{"compound": "SrCu₂O₃(110) slab", "space_group": "Cmmm, No. 65", "system": "outermost layer a half-occupied layer of Sr, subsurface O, from the bulk band edges", "method": "r2SCAN", "ionization energy [eV]": 3.40}
{"compound": "Ba2GdCl7", "space_group": "P21/c", "system": "(010) surface, ending in Cl over Ba, from the bulk band edges", "method": "HSE06", "ionization energy [eV]": 7.70}
{"compound": "MgZn₂F₆(110) slab", "space_group": "P4₂/mnm, No. 136", "system": "outermost layer 3 F, subsurface Mg₂Zn₄F₆, from the bulk band edges", "method": "r2SCAN", "ionization energy [eV]": 9.15}
{"compound": "ilmenite-type MnGeO₃(10-11) slab", "space_group": "R-3, No. 148", "system": "outermost layer O, subsurface Ge, from the bulk band edges", "method": "r²SCAN+U", "ionization energy [eV]": 6.98}
{"compound": "K₂S₂O₈(001) slab", "space_group": "P-1, No. 2", "system": "outermost layer O, subsurface O and K, from the bulk band edges", "method": "r2SCAN", "ionization energy [eV]": 7.21}
{"compound": "Ag₂GaAlO₄(10-10) slab", "space_group": "P-3m1, No. 164", "system": "outermost layer AgO₂, subsurface GaAl, from the bulk band edges", "method": "r2SCAN", "ionization energy [eV]": 5.85}
{"compound": "AgCd₂InSe₄(110) slab", "space_group": "I-42m, No. 121", "system": "outermost layer AgInSe₂, subsurface Cd₂Se₂, from the bulk band edges", "method": "HSE06", "ionization energy [eV]": 6.03}
{"compound": "BaSrTi2O6", "space_group": "P4/mmm", "system": "(100) surface, ending in BaSrO2 over Ti2O4, from the bulk band edges", "method": "r2SCAN", "ionization energy [eV]": 3.34}
{"compound": "Hg5O4Cl2", "space_group": "Ibam", "system": "(110) surface, ending in Cl over half a plane of Hg, 2 O, Hg and Hg3O2, from the bulk band edges", "method": "r2SCAN", "ionization energy [eV]": 7.34}
{"compound": "YAl3C3", "space_group": "P63/mmc", "system": "(10-11) surface, ending in half a plane of Y over AlC, from the bulk band edges", "method": "r2SCAN", "ionization energy [eV]": 3.67}
{"compound": "RbNaLi₆Si₂O₈(20-3) slab", "space_group": "C2/m, No. 12", "system": "outermost layer Li (out of Li₂Si), subsurface Rb₀.₅O₂ (out of RbNaLi₂O₆), O, LiSi (out of Li₂Si), Li (out of Li₂Si), Rb₀.₅NaLi₂O₄ (out of RbNaLi₂O₆), O, LiSi (out of Li₂Si) and Li₂Si, from the bulk band edges", "method": "HSE06", "ionization energy [eV]": 5.82}
{"compound": "Sr₂Ca₂P₂O(001) slab", "space_group": "I4/mmm, No. 139", "system": "outermost layer Sr, subsurface P, from the bulk band edges", "method": "r2SCAN", "ionization energy [eV]": 3.04}
{"compound": "BaCa2(CO3)2F2", "space_group": "Cmcm", "system": "(100) surface, ending in BaF2 over CaO, from the bulk band edges", "method": "r2SCAN", "ionization energy [eV]": 5.53}
{"compound": "In3PS3", "space_group": "Pmn21", "system": "(010) surface, ending in InS over S, InS and InP, from the bulk band edges", "method": "r²SCAN+rVV10", "ionization energy [eV]": 6.53}
{"compound": "Cs₃AlP₂(100) slab", "space_group": "P2₁/c, No. 14", "system": "outermost layer Cs, subsurface Cs and Cs, from the bulk band edges", "method": "r²SCAN+rVV10", "ionization energy [eV]": 1.85}
{"compound": "Na₂Hf(OH)₆(10-14) slab", "space_group": "R-3, No. 148", "system": "outermost layer H, subsurface OH, NaOH and O, from the bulk band edges", "method": "HSE06", "ionization energy [eV]": 6.42}
{"compound": "TiSn₂O₆(110) slab", "space_group": "P4₂/mnm, No. 136", "system": "outermost layer 3 O, subsurface Ti₂Sn₄O₆, from the bulk band edges", "method": "r2SCAN", "ionization energy [eV]": 7.87}
{"compound": "Ba₂SrIn₂O₆(101) slab", "space_group": "I4/mmm, No. 139", "system": "outermost layer InO, subsurface O, from the bulk band edges", "method": "HSE06", "ionization energy [eV]": 4.87}
{"compound": "BaLaMgRuO₆(100) slab", "space_group": "I-4, No. 82", "system": "outermost layer 2 O, subsurface BaLaMgRuO₂, from the bulk band edges", "method": "HSE06", "ionization energy [eV]": 6.65}
{"compound": "CaFeGaO₄(001) slab", "space_group": "Cmcm, No. 63", "system": "outermost layer a half-occupied layer of CaO₂, subsurface FeGaO₂, CaO₂, FeGaO₂, CaO₂, FeGaO₂, CaO₂ and FeGaO₂, from the bulk band edges", "method": "HSE06", "ionization energy [eV]": 5.31}
{"compound": "BaCuO₂(111) slab", "space_group": "Cmcm, No. 63", "system": "outermost layer a half-occupied layer of Cu, subsurface O, from the bulk band edges", "method": "HSE06", "ionization energy [eV]": 5.77}
{"compound": "RhSbO4", "space_group": "I41md", "system": "(101) surface, ending in O over RhO2, from the bulk band edges", "method": "r2SCAN", "ionization energy [eV]": 6.90}
{"compound": "cubic HfO₂(111) slab", "system": "outermost layer O, subsurface Hf, from the bulk band edges", "method": "HSE06", "ionization energy [eV]": 7.79}
{"compound": "BaSrMgAsP(100) slab", "space_group": "Cmc2₁, No. 36", "system": "outermost layer BaSrMgAsP, subsurface BaSrMgAsP, from the bulk band edges", "method": "HSE06", "ionization energy [eV]": 3.95}